Q: What does HSE06 give for an O vacancy near the Al2O3/In-terminated InAs(001) interface (4.5 Å into the amorphous Al2O3 from interface 2, the lower cation-terminated (001) face of InAs against Al2O3, at a site bonded to 3 Al) (remark: one site in one model; shallow levels aren't counted; includes a wider rearrangement of the stack; a nearby site is lower; a lower state of another sort isn't counted; a lower structure may be missing)?
A: The defect charge q stable over the whole InAs bandgap is 2 e.